Simulation summary

With r²SCAN, we obtain for a chromium dopant on a vanadium site (Cr_V) in strontium hafnium vanadium oxide Sr3HfV2O9 (P-3m1, #164) (1 in 4) a density of states within about 0.4 eV of the Fermi energy of 0.242 states/eV per atom, a spin polarisation near the Fermi level of 57.44 %, a total magnetization of the cell of 4.99 μ_B and a maximum site-projected spin moment of 2.342 μ_B.

Calculations on the (100) surface plane of hafnium tantalum vanadium carbide Hf2Ta3VC6 (C2/m, #12) (14.1 Å film) with HSE12s yield a calculated band gap of 0.00 eV.

Calculations on a neutral S interstitial in W3MoS6Se2 (P-6m2) (36-atom cell, from the pure elements) with r²SCAN (remark: doubtful: it includes the strain energy of another functional's geometry) yield a formation enthalpy of 1.53 eV.

Calculations on an antimony dopant on an arsenic site (SbAs) in La4GeAs2 (I-42d, #122) (1 in 8) with LDA (remark: doubtful: it includes the strain energy of another functional's geometry) yield a substitution energy of 0.60 eV.

Calculations on Ag substituting for In (site 2 of 3) in Ba2Zn3In4Ga (C222) (1 in 12) with PBEsol yield a cell length a of 6.568 angstrom, a cell length b of 6.561 angstrom, a c lattice constant of 11.37 angstrom, a mean dopant–neighbour distance over the 4 closest atoms of 2.730 angstrom and a ΔV/V (per-atom volumes) of -0.674 %.

With r2SCAN+rVV10, we obtain for a neutral arsenic vacancy defect (VAs) (site 2 of 6) in In4Al3As6Sb (Cm, #8) (42-atom cell) (remark: doubtful: the moment doesn't fit the electron count, so bands are partly filled on this k-mesh) a total magnetization of the cell of 0.877 μ_B and a maximum site-projected spin moment of 0.086 μ_B.

With BEEF-vdW, we obtain for Ti2NbGe2 (P4/mbm) a density of states within about 0.2 eV of the Fermi energy of 0.520 states/eV per atom.

Calculations on IrNi2RuCu2 (C2/m) with PBEsol yield a mass density of 12.48 g/cm3, a ⟨d_NN⟩ of 2.524 angstrom, a cell length a of 8.851 angstrom, a cell length b of 5.134 angstrom, a c lattice constant of 6.298 angstrom and a conventional-cell β of 91.04 deg.